TiPdCuIn (space group F-43m), (110) face, 4.4 Å film by r2SCAN meta-GGA -> mean distance to the closest neighbouring atom 2.614 Å, film thickness measured between the outermost atomic centers 2.633 Å, min. internuclear distance 2.537 Å
PbSe2 (space group Pa-3), (110) face, 5.1 Å film by DFT (PBEsol) -> calculated lowest direct bandgap 1.100 eV
BaLaTi2O5 (space group P4/mmm), Ca substituting for Ba, 1 in 4 by HSE06 hybrid DFT -> substitution energy 0.38 eV
MgScZr2, (110)-oriented film, about 9 Å thick, with Zn for the outermost Mg by vdW-DF2 -> electronic density of states near the Fermi level (within about 0.2 eV) 1.358 states/eV per atom
CoMoP2 (space group P63/mmc) by HSE06 hybrid DFT -> electronic density of states near the Fermi level (within about 0.4 eV) 0.312 states/eV per atom
Th2Al2C3 (space group Pnnm), (010) face, 5.8 Å film by DFT (PBEsol) -> electron affinity (EA) 3.15 eV
PdWP2 (space group P63/mmc), (10-10) face, 11.8 Å film by DFT (PBEsol) -> vacuum work function 4.94 eV
Pt2GeSn (space group Pmmn) by BLYP -> electronic density of states near the Fermi level (within about 0.2 eV) 0.394 states/eV per atom
HfSSe, neutral S vacancy in a sheet, 36-atom cell by r2SCAN meta-GGA -> vacuum work function 4.76 eV
rutile NiF2 (space group P42/mnm) by BEEF-vdW -> calculated width of the largest electronic gap close to EF 1.560 eV, calculated electronic gap between occupied and empty levels 1.560 eV; vs experimental value: band gap = 9.0 eV
KIrS2 (space group R3m), (11-20) surface, 16.6 Å film by HISS+SOC -> calculated lowest direct bandgap 1.881 eV
K2PbSnAs2 (space group P3m1), (11-20) face, 4.2 Å film by BLYP -> γ_surf 0.18 J/m^2
LaMoO4 (space group C2/c), substitutional Cl impurity at the O site (4-fold site), 1 in 16 by DFT (PBEsol) -> electronic density of states near the Fermi level (within about 0.4 eV) 0.362 states/eV per atom, spin polarisation near the Fermi level 46.68 %, net magnetic moment of the simulation cell (spin only) 4.952 μB, max. atomic spin moment ms 0.839 μB
SnTe (space group Pnma) by r²SCAN+rVV10 (remark: doubtful: the gap is so narrow that the bands may be inverted) -> harmonic average of the effective mass of holes over crystal directions 0.227 m₀; vs experimental value: SnTe (Fm-3m): hole mass = 0.07 m_e
Ti2NbWCu2 (space group P4mm) by r²SCAN+D3(BJ) -> electronic density of states near the Fermi level (within about 0.4 eV) 0.714 states/eV per atom, ΔE_mix vs. P4/nmm TiWCu and P4/nmm TiNbCu 6.194 meV/atom
Po6Bi5AsSe3 (space group Cm) by PET-MAD-S 1.6+D3(BJ) (machine-learned potential) -> shear modulus (VRH average) 16.24 GPa, Hill-averaged Young's modulus 41.47 GPa, maximum zone-centre vibrational frequency of the computational cell 152.0 cm^-1, ΔE_mix vs. R-3m Po2As2Se and R-3m Po2Bi2Se 3.949 meV/atom, νH 0.277
In4AlAs3Sb2 (space group Cm), (010) face, 6.5 Å film by HSE06 hybrid DFT -> calculated band gap Eg 0.93 eV
InAlPSb (space group R3m), neutral In on the Al site (next to 3 P and 1 Sb), 32-atom cell, from the pure elements by r2SCAN meta-GGA -> defect formation energy 0.08 eV
Ca2CdAs2 (space group Cmc21), (100) face, 8.6 Å film by GAM -> ionization potential 3.90 eV
Y2Pd2In, (100)-oriented film, about 8 Å thick, with Cu for the outermost Pd by HSE06 hybrid DFT -> electronic density of states near the Fermi level (within about 0.2 eV) 0.564 states/eV per atom
SnPt4S10 (space group P-1), substitutional Fe impurity at the Pt site (site 2 of 2), 1 in 8 by N12 -> net magnetic moment of the simulation cell (spin only) 1.998 μB, max. atomic spin moment ms 1.640 μB
BaCo6As4 (space group I4/mmm), substitutional Sb impurity at the As site (4-fold site), 1 in 16 by r2SCAN meta-GGA -> electronic density of states near the Fermi level (within about 0.4 eV) 0.632 states/eV per atom
4M-YSeF, substitutional Sb impurity at the Se site (site 4 of 4), 1 in 16 by DFT (PBEsol) (remark: doubtful) -> calculated width of the largest electronic gap close to EF 1.259 eV
Fe2Pt3 (space group Fdd2), (010) face, 9.7 Å film by DFT (PBEsol) (remark: doubtful: the cells may differ in a second way, such as a distortion that only some of them made, so their differences needn't come from the stated change) -> mean distance to the closest neighbouring atom 2.566 Å, film thickness measured between the outermost atomic centers 8.487 Å, min. internuclear distance 2.515 Å